DFT results

Q: What does PBEsol give for Br substituting for S in SnS2 in I41/amd (1 in 16)?
A: The calculated largest spacing between adjacent energy levels near the Fermi level is 0.889 eV and the calculated occupied-unoccupied gap is 0.000 eV.
Experimentally, undoped SnS2 (CdI2 type, P-3m1) has a band gap of 2.21 eV (indirect, optical absorption).